DFT results

Within DD-RSH-CAM, Bi on Ga's site in GaAl7N8 (Cm) (an ordered alloy) is found to have a distance from the Bi atom to its nearest neighbour, N (charge -1) of 2.22 Å, a displacement of the Bi atom from the lattice site (charge -1) of 0.27 Å, a distance from the Bi atom to its nearest neighbour, N (charge -2) of 2.24 Å and a displacement of the Bi atom from the lattice site (charge -2) of 0.38 Å.

Within DD-RSH-CAM, Bi on Al's site in wurtzite AlN (P63mc) is found to have a distance from the Bi atom to its nearest neighbour, N (charge +2) of 2.06 Å, a displacement of the Bi atom from the lattice site (charge +2) of 0.01 Å, a distance from the Bi atom to its nearest neighbour, N (charge +1) of 2.15 Å, a displacement of the Bi atom from the lattice site (charge +1) of 0.01 Å, a distance from the Bi atom to its nearest neighbour, N (charge 0) of 2.21 Å and a displacement of the Bi atom from the lattice site (charge 0) of 0.07 Å.

A substitutional Bi impurity at the Si site in α-silicon nitride (6c Wyckoff site, 4 N neighbors, mean distance 1.74 Å) was studied in HSE06, where its distance from the Bi atom to its nearest neighbour, N (charge -5) equals 2.41 Å and its displacement of the Bi atom from the lattice site (charge -5) equals 1.97 Å.